Relaxed structures from a DFT study of Cu on Ga's site near the interface of amorphous Al2O3 on amorphous InGa3Zn2O8

They can include metastable forms and reference structures, such as a clean host or a free molecule. Learned potentials proposed many of the starting structures, and made any amorphous part.

A periodic cell (Al52CuGa29In10O158Zn20, charge +1, net moment 1 μB), relaxed in HSE06:
270
Lattice="11 0 0 0 11 0 0 0 25.3497" pbc="T T T"
Ga 8.355 3.907 0.243
O 7.874 9.363 0.213
O 0.277 9.893 0.277
In 2.517 3.894 0.425
O 5.579 7.173 0.625
Zn 7.57 0.314 0.715
Zn 3.596 0.682 0.709
Ga 9.585 9.081 0.929
Ga 5.535 5.236 0.952
Ga 3.436 7.325 1
O 3.679 5.456 1.135
O 8.94 5.475 1.127
O 5.793 3.199 1.208
O 1.516 7.711 1.193
In 10.977 6.18 1.264
O 8.99 2.842 1.615
O 2.979 2.307 1.683
Zn 10.934 2.86 1.704
O 3.284 10.102 1.738
O 0.351 0.974 1.763
Zn 1.435 9.706 1.899
O 8.978 10.544 2.128
O 6.278 0.358 2.177
O 0.752 4.47 2.347
O 9.86 7.789 2.316
Ga 6.043 2.096 2.616
Zn 8.283 6.417 2.743
O 5.989 5.534 2.774
O 3.938 7.81 2.753
O 7.225 8.018 3.029
Ga 10.274 0.371 3.155
Zn 8.686 3.677 3.283
Ga 5.611 7.3 3.344
Ga 2.828 2.02 3.464
Ga 3.843 9.879 3.452
In 7.274 10.011 3.457
O 0.362 9.829 3.588
O 4.653 2.542 3.854
O 7.277 2.453 3.932
Zn 4.759 4.576 3.869
O 0.931 6.726 3.873
Ga 10.694 8.077 3.948
O 2.855 0.355 4.124
Ga 1.265 4.822 4.082
O 10.009 1.846 4.277
O 8.687 5.259 4.281
Zn 2.779 7.146 4.285
O 5.414 9.765 4.379
O 1.769 2.961 4.578
O 3.105 5.227 4.648
O 8.627 10.687 4.91
O 2.947 8.923 4.995
Zn 1.589 10.347 5.115
Ga 8.306 1.527 5.195
O 5.157 7.24 5.153
Ga 5.485 2.47 5.555
O 5.899 4.276 5.582
O 9.968 8.003 5.592
O 0.518 4.693 5.816
Zn 10.693 2.907 5.874
Ga 4.596 8.864 5.955
O 6.65 1.177 6.115
In 7.787 5.011 6.171
Zn 4.785 5.85 6.364
O 8.743 2.876 6.471
In 2.425 3.832 6.515
Zn 10.728 6.344 6.542
O 4.063 2.458 6.737
In 9.101 9.577 6.663
O 0.53 10.291 6.665
O 4.511 10.468 6.96
O 7.07 9.202 7.19
O 0.954 2.458 7.442
O 9.168 5.744 7.438
O 1.329 7.081 7.383
Ga 6.275 10.834 7.358
O 6.291 6.023 7.616
O 3.62 5.077 7.695
O 4.189 8.075 7.741
Zn 1.449 0.559 7.806
Ga 0.843 8.752 7.751
O 8.875 0.267 8.049
In 8.028 2.211 8.426
O 10.088 8.804 8.405
Ga 4.437 1.949 8.454
Zn 2.852 6.694 8.619
Ga 3.829 9.818 8.636
O 6.121 1.179 8.689
In 6.141 7.854 8.711
O 3.151 0.764 8.888
Ga 5.406 4.843 8.882
O 2.002 9.584 8.859
O 7.079 3.978 9.016
Ga 0.365 2.735 9.213
Zn 8.745 5.061 9.156
O 9.627 3.196 9.482
O 5.435 9.727 9.609
O 0.272 0.88 9.677
O 4.47 3.324 9.66
Ga 9.621 10.942 9.732
O 1.616 3.946 9.834
Ga 9.429 7.91 9.848
O 4.769 6.332 9.86
O 7.694 7.435 9.966
Zn 1.992 0.188 10.417
O 9.892 6.202 10.365
O 1.876 6.93 10.45
Zn 6.261 0.279 10.54
O 8.233 0.955 10.559
Ga 3.087 3.364 10.874
O 9.874 9.473 10.894
In 0.617 5.37 11.067
O 2.912 9.807 11.315
O 2.436 1.794 11.576
In 9.128 2.502 11.661
Zn 7.947 6.237 11.663
Ga 4.54 6.34 11.669
Ga 2.11 8.253 11.691
O 10.926 3.492 11.912
O 5.339 1.048 12.085
O 3.644 4.689 12.05
O 8.209 4.362 12.177
O 6.163 6.691 12.365
O 3.435 7.446 12.746
Ga 9.908 9.056 12.71
Zn 3.923 10.767 12.657
O 8.609 7.786 12.803
O 10.437 1.092 12.894
Ga 1.258 1.43 12.957
O 0.655 8.262 12.951
Cu 6.817 8.346 13.009
O 0.509 5.546 13.187
Ga 6.212 1.82 13.458
O 5.415 9.555 13.455
O 8.066 1.959 13.621
Al 0 3.939 13.616
O 2.18 10.994 13.666
Zn 4.354 4.442 13.789
O 6.652 10.254 13.811
O 6.098 3.621 13.893
Al 7.847 4.147 13.871
O 1.274 2.83 14.144
Al 0.668 6.934 14.146
O 9.716 9.99 14.298
Ga 9.448 0.9 14.535
Al 3.562 7.447 14.509
O 9.528 3.96 14.626
O 4.743 6.204 14.793
O 7.548 5.688 14.858
O 2.13 6.523 15.06
O 5.515 1.371 15.216
O 3.336 9.068 15.17
O 10.39 7.221 15.289
Al 2.147 10.44 15.334
O 3.495 3.738 15.442
Al 6.464 10.899 15.49
Al 10.07 8.983 15.717
Al 6.025 5.77 15.823
Al 8.816 6.502 15.83
O 10.499 1.83 15.932
Al 1.255 2.403 15.903
O 8.108 0.256 15.979
Al 2.337 5 15.961
O 2.34 1.043 16.069
O 0.673 9.679 16.095
Al 4.821 2.786 16.187
O 0.751 4.188 16.161
O 8.478 8.287 16.176
Al 9.866 3.531 16.431
O 5.807 9.54 16.39
O 5.907 4.193 16.655
Al 4.124 9.111 16.798
O 8.174 2.743 17.011
O 8.999 5.117 16.979
Al 6.99 8.426 17.047
O 6.821 6.643 17.164
O 4.193 7.467 17.186
O 2.938 10.172 17.449
Al 7.452 4.224 17.503
Al 8.082 1.086 17.556
O 4.39 2.003 17.675
O 2.627 5.242 17.657
Al 2.773 1.019 17.927
O 1.589 2.52 17.851
Al 1.165 9.577 17.853
Al 2.959 6.882 18.235
O 1.533 7.902 18.232
O 6.6 0.508 18.331
O 10.354 3.424 18.291
Al 1.233 4.289 18.381
O 10.384 9.089 18.372
O 9.495 0.757 18.541
O 1.051 0.196 18.63
Al 0.015 1.77 18.633
O 0.206 5.711 18.602
O 7.138 8.607 18.728
Al 9.588 5.046 19.029
Al 10.881 7.418 19.033
O 7.581 4.813 19.133
Al 7.379 6.805 19.052
O 9.115 6.827 19.142
Al 5.245 1.502 19.201
Al 9.582 10.232 19.478
O 3.521 0.866 19.631
O 4.768 9.323 19.603
Al 6.477 9.991 19.724
O 3.536 6.752 19.87
O 6.09 2.88 20.118
O 1.937 4.241 20.125
O 6.046 6.44 20.149
O 0.569 1.864 20.324
O 8.119 10.295 20.395
Al 1.101 0.123 20.536
Al 6.195 4.671 20.578
Al 4.96 7.82 20.641
O 2.188 9.703 20.599
O 5.785 0.464 20.667
O 9.895 4.679 20.735
O 0.327 7.419 20.741
Al 3.855 10.423 20.695
Al 3.019 5.453 20.903
O 10.577 10.306 20.878
Al 1.397 3.009 21.3
O 4.459 4.538 21.393
O 6.381 8.787 21.399
Al 6.684 1.8 21.503
Al 0.176 5.776 21.628
Al 1.831 8.127 21.589
O 3.704 8.258 21.902
O 8.348 2.356 21.979
O 7.273 4.868 22.046
O 1.933 6.232 22.036
Al 7.758 9.645 21.998
Al 8.949 4.198 22.174
O 1.139 0.384 22.325
O 2.786 2.426 22.276
O 0.534 3.982 22.447
O 4.011 10.929 22.493
Al 4.228 3.354 22.685
Al 10.749 10.184 22.671
O 9.874 5.99 22.829
O 9.214 9.049 22.786
O 7.206 0.142 22.91
O 5.722 2.441 22.856
Al 2.598 0.814 23.091
O 0.923 8.814 23.072
O 5.108 6.428 23.283
Al 6.653 5.768 23.449
Al 8.568 1.444 23.507
Al 4.296 7.92 23.505
Al 5.47 10.838 23.534
Al 9.345 7.451 23.583
O 10.043 0.505 23.904
O 9.322 3.689 23.951
O 7.653 7.125 24.008
Al 0.082 3.96 24.111
O 5.51 9.148 24.078
O 4.114 3.491 24.432
O 2.163 0.553 24.734
O 2.976 8.021 24.651
Al 5.763 2.596 24.789
O 6.69 4.594 24.826
Al 1.138 8.378 24.811
O 5.158 0.874 24.913
O 7.576 1.934 24.899
O 0.961 5.155 25.032
O 10.354 7.692 25.011
O 0.58 2.596 25.105
Al 6.665 8.202 25.054
Al 0.456 0.756 25.257

A periodic cell (Al52CuGa29In10O158Zn20, charge +1, net moment 1 μB), relaxed in HSE06:
270
Lattice="11 0 0 0 11 0 0 0 25.3497" pbc="T T T"
Ga 8.36 3.91 0.224
O 7.873 9.362 0.202
O 0.277 9.883 0.279
In 2.525 3.88 0.404
O 5.588 7.155 0.606
Zn 7.558 0.314 0.721
Zn 3.591 0.683 0.705
Ga 5.54 5.226 0.947
Ga 9.578 9.085 0.927
Ga 3.429 7.304 0.992
O 3.681 5.44 1.122
O 8.92 5.487 1.104
O 5.785 3.201 1.197
In 10.958 6.182 1.25
O 1.512 7.701 1.188
O 9.002 2.845 1.588
O 2.96 2.304 1.688
Zn 10.948 2.861 1.686
O 0.339 0.971 1.754
O 3.25 10.135 1.772
Zn 1.412 9.683 1.917
O 8.964 10.547 2.125
O 6.27 0.381 2.186
O 9.845 7.796 2.316
O 0.71 4.491 2.351
Ga 6.028 2.12 2.623
Zn 8.259 6.428 2.717
O 3.924 7.806 2.731
O 5.978 5.542 2.773
O 7.206 8.034 3.021
Ga 10.258 0.38 3.148
Zn 8.705 3.679 3.255
Ga 5.593 7.315 3.331
Ga 2.792 2.033 3.474
Ga 3.8 9.939 3.484
In 7.252 10.025 3.464
O 0.33 9.833 3.608
O 7.267 2.503 3.924
O 4.625 2.573 3.851
Zn 4.72 4.613 3.862
O 0.892 6.759 3.896
Ga 10.636 8.091 3.973
Ga 1.225 4.856 4.079
O 2.783 0.381 4.177
O 8.698 5.271 4.244
Zn 2.754 7.169 4.243
O 9.985 1.859 4.263
O 5.383 9.794 4.377
O 1.731 2.998 4.569
O 3.07 5.257 4.635
O 8.594 10.703 4.915
O 2.919 8.935 4.978
O 5.147 7.267 5.144
Ga 8.28 1.545 5.186
Zn 1.532 10.311 5.171
Ga 5.451 2.524 5.552
O 5.873 4.331 5.596
O 9.903 8.022 5.624
O 0.487 4.734 5.816
Zn 10.673 2.933 5.85
Ga 4.566 8.885 5.946
O 6.604 1.213 6.072
In 7.789 4.998 6.116
Zn 4.791 5.914 6.39
O 8.716 2.905 6.452
In 2.4 3.877 6.499
Zn 10.683 6.364 6.561
O 4.03 2.506 6.726
In 9.049 9.595 6.701
O 0.45 10.258 6.725
O 4.448 10.501 6.932
O 6.991 9.245 7.148
Ga 6.213 10.886 7.306
O 0.925 2.506 7.413
O 9.105 5.754 7.417
O 1.18 7.119 7.53
O 3.586 5.136 7.675
O 6.282 6.107 7.684
O 4.124 8.108 7.721
Zn 1.372 0.596 7.79
Ga 0.674 8.775 7.941
O 8.836 0.331 7.975
Ga 4.376 1.972 8.442
In 8.004 2.229 8.427
Zn 2.782 6.722 8.644
Ga 3.745 9.859 8.603
O 6.073 1.213 8.653
In 6.087 7.945 8.692
O 9.929 8.956 8.656
O 3.079 0.791 8.85
Ga 5.343 4.879 8.871
O 1.941 9.6 8.917
O 7.008 3.986 8.984
Zn 8.668 5.056 9.12
Ga 0.328 2.773 9.182
O 9.591 3.233 9.483
O 0.243 0.923 9.606
O 4.388 3.362 9.628
O 5.306 9.786 9.614
Ga 9.642 10.871 9.628
O 1.538 4.016 9.833
O 4.686 6.366 9.848
O 7.499 8.264 10.178
Zn 1.931 0.167 10.409
O 9.62 6.227 10.38
Ga 9.314 8.079 10.356
Zn 6.231 0.329 10.484
O 8.24 0.916 10.51
O 1.728 6.945 10.484
Ga 3.012 3.395 10.856
In 0.428 5.403 11.037
O 10.166 9.685 11.035
O 2.894 9.804 11.322
O 2.373 1.81 11.525
In 9.17 2.39 11.67
Ga 4.589 6.266 11.664
Ga 2.135 8.233 11.713
O 10.91 3.478 11.916
Cu 6.68 8.534 11.868
O 5.305 1.107 12.023
O 3.677 4.65 12.056
Zn 8.121 6.115 12.103
O 6.267 6.696 12.193
O 8.245 4.23 12.271
O 8.932 7.873 12.395
Zn 3.993 10.725 12.594
O 3.524 7.426 12.696
Ga 10.122 9.207 12.824
O 10.475 1.045 12.965
Ga 1.302 1.419 12.971
O 0.805 8.303 13.086
O 0.415 5.569 13.183
O 5.728 9.586 13.158
Ga 6.234 1.676 13.466
Al 0.012 3.925 13.616
O 2.275 0.013 13.654
O 8.101 1.935 13.693
O 6.728 10.479 13.718
Zn 4.379 4.333 13.779
O 6.11 3.507 13.944
Al 7.893 3.915 13.953
O 1.302 2.833 14.148
Al 0.705 6.917 14.187
Al 3.634 7.403 14.459
O 9.8 9.963 14.454
Ga 9.497 0.863 14.623
O 9.589 3.869 14.68
O 4.816 6.151 14.722
O 7.643 5.605 14.811
O 2.204 6.468 15.022
O 3.455 9.05 15.1
O 5.524 1.31 15.252
Al 2.237 10.414 15.301
O 10.45 7.175 15.363
O 3.525 3.691 15.453
Al 6.517 10.858 15.459
Al 6.1 5.703 15.744
Al 1.321 2.386 15.91
Al 8.855 6.452 15.855
Al 10.153 8.934 15.891
O 8.137 0.236 16.005
O 10.572 1.788 15.999
Al 2.397 4.973 15.968
O 2.395 1.014 16.063
O 0.811 9.611 16.081
Al 4.87 2.744 16.179
O 0.811 4.167 16.198
O 8.515 8.229 16.173
O 5.871 9.481 16.324
Al 9.92 3.489 16.468
O 5.953 4.155 16.631
Al 4.194 9.077 16.747
O 8.208 2.711 17.035
O 9.038 5.072 16.999
Al 7.018 8.359 17.011
O 6.865 6.574 17.114
O 4.231 7.439 17.158
O 3.034 10.144 17.428
Al 7.476 4.197 17.509
Al 8.096 1.056 17.577
O 4.433 1.994 17.687
O 2.677 5.225 17.663
Al 1.279 9.552 17.826
Al 2.833 0.998 17.916
O 1.643 2.486 17.853
Al 3.016 6.862 18.232
O 1.583 7.88 18.245
O 10.4 9.054 18.225
O 6.618 0.462 18.34
O 10.402 3.392 18.304
Al 1.269 4.262 18.359
O 9.53 0.718 18.53
O 1.099 0.152 18.605
Al 0.059 1.728 18.601
O 0.237 5.687 18.58
O 7.135 8.555 18.694
Al 9.62 5.024 19.014
Al 7.404 6.769 19.044
Al 10.919 7.388 18.997
O 7.605 4.792 19.135
O 9.145 6.813 19.115
Al 5.274 1.472 19.207
Al 9.616 10.176 19.424
O 3.555 0.832 19.628
O 4.795 9.288 19.605
Al 6.5 9.955 19.698
O 3.57 6.727 19.873
O 6.119 2.85 20.118
O 1.952 4.218 20.114
O 6.07 6.411 20.142
O 0.596 1.822 20.3
O 8.155 10.23 20.354
Al 1.13 0.087 20.51
Al 6.214 4.644 20.575
Al 4.989 7.791 20.648
O 2.218 9.674 20.581
O 5.819 0.428 20.668
O 9.909 4.67 20.724
O 0.346 7.404 20.711
Al 3.885 10.389 20.693
O 10.616 10.236 20.823
Al 3.036 5.426 20.893
Al 1.403 2.983 21.281
O 4.474 4.508 21.384
O 6.409 8.752 21.394
Al 6.705 1.77 21.505
Al 0.189 5.763 21.61
Al 1.851 8.106 21.574
O 3.721 8.246 21.898
O 8.368 2.336 21.974
O 7.289 4.847 22.041
O 1.946 6.214 22.019
Al 7.778 9.625 21.974
Al 8.965 4.179 22.163
O 1.147 0.348 22.3
O 2.789 2.398 22.261
O 0.542 3.957 22.431
O 4.024 10.912 22.487
Al 10.763 10.154 22.637
Al 4.235 3.319 22.67
O 5.73 2.41 22.85
O 9.895 5.982 22.817
O 9.233 9.035 22.767
O 7.224 0.124 22.892
Al 2.6 0.786 23.075
O 0.934 8.789 23.06
O 5.118 6.419 23.259
Al 6.662 5.756 23.436
Al 8.582 1.422 23.503
Al 4.305 7.908 23.502
Al 5.483 10.828 23.529
Al 9.357 7.439 23.572
O 10.059 0.486 23.884
O 9.333 3.684 23.941
O 7.663 7.114 23.993
Al 0.093 3.949 24.097
O 5.518 9.137 24.071
O 4.117 3.468 24.415
O 2.981 8.011 24.648
O 2.166 0.534 24.72
Al 5.771 2.584 24.781
O 6.691 4.579 24.81
Al 1.14 8.372 24.806
O 5.165 0.859 24.914
O 7.582 1.919 24.887
O 0.963 5.144 25.027
O 10.355 7.688 25.005
Al 6.675 8.19 25.041
O 0.593 2.584 25.09
Al 0.459 0.742 25.248

A periodic cell (Al52CuGa29In10O158Zn20), relaxed in HSE06:
270
Lattice="11 0 0 0 11 0 0 0 25.3497" pbc="T T T"
Ga 8.367 3.937 0.22
O 7.859 9.363 0.219
O 0.272 9.9 0.271
In 2.527 3.898 0.404
Zn 7.526 0.306 0.699
Zn 3.587 0.679 0.672
O 5.604 7.192 0.703
Ga 5.537 5.242 0.949
Ga 9.577 9.084 0.917
Ga 3.439 7.335 0.984
O 3.68 5.466 1.121
O 8.943 5.489 1.145
O 5.786 3.188 1.198
In 10.973 6.19 1.23
O 1.509 7.716 1.173
O 8.979 2.857 1.595
O 0.334 0.993 1.73
O 2.967 2.303 1.67
Zn 10.927 2.881 1.651
O 3.277 10.118 1.743
Zn 1.432 9.693 1.882
O 8.969 10.54 2.138
O 6.273 0.356 2.195
O 0.74 4.482 2.333
O 9.865 7.798 2.314
Ga 6.037 2.101 2.617
O 5.976 5.52 2.788
Zn 8.294 6.411 2.767
O 3.922 7.813 2.758
Ga 10.277 0.387 3.125
O 7.238 7.998 3.108
Zn 8.682 3.664 3.278
Ga 5.602 7.294 3.338
Ga 2.819 2.022 3.454
Ga 3.839 9.877 3.456
In 7.276 10.006 3.47
O 0.364 9.843 3.582
O 7.271 2.449 3.942
O 4.644 2.549 3.858
Zn 4.761 4.586 3.909
O 0.933 6.733 3.882
Ga 10.696 8.086 3.948
O 2.862 0.36 4.135
Ga 1.249 4.822 4.072
O 9.99 1.833 4.28
O 8.682 5.234 4.303
Zn 2.784 7.139 4.299
O 5.408 9.739 4.385
O 1.751 2.959 4.57
O 3.087 5.214 4.668
O 2.942 8.919 5.015
O 8.603 10.673 4.952
Zn 1.585 10.344 5.11
Ga 8.289 1.513 5.213
O 5.121 7.208 5.163
Ga 5.464 2.459 5.564
O 5.889 4.264 5.624
O 9.998 8.021 5.61
O 0.504 4.697 5.81
Zn 10.691 2.904 5.861
Ga 4.594 8.84 5.968
O 6.62 1.155 6.113
In 7.793 4.967 6.202
Zn 4.785 5.854 6.441
O 8.74 2.847 6.502
In 2.424 3.874 6.516
Zn 10.72 6.344 6.561
O 4.035 2.456 6.743
In 9.092 9.567 6.7
O 0.559 10.306 6.688
O 4.518 10.426 6.985
O 7.072 9.179 7.227
O 0.956 2.476 7.441
O 1.311 7.078 7.426
Ga 6.283 10.819 7.379
O 9.173 5.713 7.459
O 6.288 5.998 7.676
Zn 1.494 0.596 7.769
O 3.588 5.1 7.755
O 4.2 8.033 7.798
Ga 0.836 8.76 7.764
O 8.864 0.258 8.091
O 10.092 8.801 8.437
Ga 4.435 1.931 8.452
In 8.041 2.213 8.496
O 6.117 1.168 8.7
Zn 2.811 6.697 8.688
Ga 3.847 9.778 8.667
In 6.162 7.827 8.775
O 3.149 0.737 8.882
O 2.017 9.538 8.89
Ga 5.467 4.837 8.991
O 7.131 3.983 9.084
Ga 0.375 2.748 9.208
Zn 8.777 5.126 9.229
O 9.659 3.223 9.538
O 5.47 9.705 9.62
O 0.267 0.891 9.697
O 4.488 3.305 9.66
Ga 9.602 10.972 9.791
O 1.601 3.957 9.858
Ga 9.477 7.928 9.923
O 4.934 6.292 10.047
O 7.761 7.327 9.959
Zn 1.928 0.05 10.364
O 10.006 6.24 10.413
Zn 6.304 0.228 10.567
O 8.22 1.026 10.569
O 2.029 6.91 10.582
Ga 3.077 3.356 10.838
O 9.843 9.506 10.946
In 0.693 5.393 11.197
O 2.976 9.784 11.322
O 2.473 1.743 11.519
In 9.178 2.593 11.692
Zn 7.914 6.296 11.72
Ga 4.545 6.305 11.845
Ga 2.203 8.247 11.858
O 5.376 0.918 12.139
O 0.004 3.535 12.077
O 3.587 4.644 12.064
O 8.216 4.422 12.152
Zn 3.682 0.115 12.538
O 6.19 6.642 12.626
O 10.319 1.056 12.81
Ga 1.094 1.541 12.795
O 8.439 7.954 12.783
Ga 9.849 9.154 12.808
O 3.543 7.466 12.931
O 0.627 8.325 12.962
O 0.654 5.649 13.291
Ga 6.229 1.827 13.449
O 1.982 0.056 13.517
O 8.066 2.078 13.642
Cu 6.729 8.153 13.558
O 6.017 3.629 13.713
Al 0.167 4.062 13.849
Zn 4.133 4.091 13.793
Al 7.846 4.088 13.842
O 6.761 9.921 13.902
O 1.396 2.796 14.044
Al 0.712 7.076 14.257
O 9.747 10.033 14.417
Ga 9.478 0.946 14.585
O 9.553 4.017 14.602
O 7.531 5.596 14.826
Al 3.763 7.509 14.777
O 4.215 5.702 15.005
O 5.711 7.654 15.056
O 3.395 9.303 15.085
O 5.585 1.319 15.155
O 2.116 6.823 15.238
Al 2.034 10.476 15.153
O 10.33 7.294 15.293
Al 6.565 10.81 15.385
O 3.344 3.423 15.528
Al 5.893 5.792 15.599
Al 1.529 2.52 15.821
Al 8.785 6.506 15.764
O 10.59 1.916 15.878
O 0.87 4.306 15.866
Al 2.566 5.146 15.851
Al 9.975 9.009 15.907
O 8.15 0.361 15.963
O 0.701 9.661 16.043
O 2.339 0.957 16.051
O 8.309 8.227 16.122
Al 4.854 2.687 16.177
Al 9.877 3.571 16.382
O 5.867 4.132 16.481
O 5.774 9.799 16.556
Al 6.629 8.222 16.749
Al 4.106 9.347 16.726
O 9.065 5.191 16.946
O 8.178 2.882 16.964
O 4.122 7.641 17.021
O 6.744 6.393 17.148
Al 7.39 4.432 17.349
Al 8.079 1.228 17.505
O 2.656 5.315 17.597
O 2.956 10.194 17.634
O 4.411 1.94 17.669
O 1.651 2.583 17.768
Al 1.201 9.63 17.776
Al 2.78 1.025 17.913
Al 2.949 6.981 18.149
O 10.299 9.135 18.144
O 10.436 3.489 18.191
O 1.493 7.963 18.231
O 6.646 0.625 18.341
Al 1.288 4.351 18.339
O 9.479 0.845 18.508
Al 0.042 1.823 18.533
O 6.933 8.534 18.479
O 1.007 0.231 18.582
O 0.223 5.748 18.601
Al 9.565 5.078 18.945
Al 7.344 6.836 18.934
Al 10.847 7.456 18.961
O 7.594 4.804 19.07
O 9.091 6.877 19.076
Al 5.239 1.556 19.217
Al 6.477 10.065 19.394
Al 9.566 10.271 19.356
O 4.817 9.367 19.65
O 3.5 0.938 19.667
O 3.558 6.803 19.775
O 6.062 2.92 20.133
O 1.984 4.259 20.067
O 6.055 6.447 20.094
O 0.587 1.915 20.246
O 8.067 10.092 20.223
Al 1.089 0.167 20.478
Al 6.236 4.708 20.525
O 5.819 0.473 20.627
Al 5.004 7.844 20.631
O 2.195 9.752 20.593
O 9.871 4.712 20.671
O 0.278 7.511 20.68
Al 3.872 10.475 20.675
Al 3.037 5.506 20.822
O 10.542 10.349 20.782
Al 1.407 3.049 21.245
O 4.46 4.605 21.391
Al 6.668 1.828 21.483
Al 0.134 5.839 21.525
Al 1.819 8.16 21.531
O 6.348 8.607 21.594
O 1.89 6.26 21.921
O 3.684 8.209 21.878
Al 7.707 9.584 21.886
O 8.343 2.356 21.977
O 7.274 4.885 22.03
Al 8.963 4.227 22.144
O 1.105 0.417 22.274
O 2.777 2.459 22.256
O 0.502 3.994 22.388
O 4.008 10.942 22.478
Al 10.723 10.19 22.591
Al 4.226 3.393 22.66
O 9.193 9.066 22.713
O 7.201 0.107 22.848
O 5.713 2.456 22.845
O 9.869 6.042 22.759
Al 2.575 0.831 23.042
O 0.909 8.839 23.035
Al 6.654 5.775 23.439
O 5.087 6.408 23.419
Al 8.528 1.367 23.462
Al 9.329 7.482 23.538
Al 4.293 7.924 23.478
Al 5.47 10.817 23.513
O 10.032 0.485 23.868
O 9.324 3.782 23.94
O 7.659 7.119 24.027
Al 0.09 3.974 24.062
O 5.463 9.156 24.133
O 4.112 3.486 24.418
O 2.964 8.029 24.634
O 2.153 0.557 24.692
Al 5.767 2.594 24.768
O 6.695 4.595 24.829
Al 1.129 8.396 24.775
O 5.175 0.864 24.9
O 7.583 1.911 24.865
O 0.97 5.154 25.008
O 10.343 7.709 24.979
Al 6.649 8.195 25.049
O 0.564 2.599 25.062
Al 0.442 0.757 25.215
